Calculated properties

Q: What does vdW-DF-C09 give for BaZnGa (space group P4/nmm) (remark: doubtful: the average over energy may be far from the value at the Fermi level itself, and can even change the other way)?
A: The density of states within about 0.2 eV of the Fermi energy is 0.593 states/eV per atom.

Q: What does r2SCAN+rVV10 give for Ti3Ir2NiAl3 (space group P-62m) (+4.5% isotropic strain within the (0001) plane)?
A: The density of states within about 0.2 eV of the Fermi energy is 0.474 states/eV per atom, the strain energy per atom is 60.04 meV atom⁻¹ and the avg. in-plane stress (+ = tension) is 13.63 GPa.

Task: estimate the PBEsol result for B19 TiPt (space group Pmma).
Answer: density of states within about 0.2 eV of the Fermi energy 0.991 states/eV per atom and avg. Fermi velocity vF 3.354 10⁵ m/s

Q: What does optB88-vdW give for Ti2AlN (space group P6_3/mmc)?
A: The density of states within about 0.2 eV of the Fermi energy is 0.477 states/eV per atom.